With PET-OMAD-S (machine-learned potential), we obtain for L10 PtZn a shear modulus (Hill average) of 67.16 GPa, a Young's modulus (Hill average) of 179.9 GPa, an elastic constant C11 of 301.7 GPa, an elastic constant C12 of 113.5 GPa, an elastic constant C13 of 155.9 GPa and an elastic constant C33 of 230.6 GPa.
With PBEsol0, we obtain for GaBP₂ (P4̄m2, No. 115) (under 1.5 GPa pressure) a calculated smallest direct gap of 2.061 eV.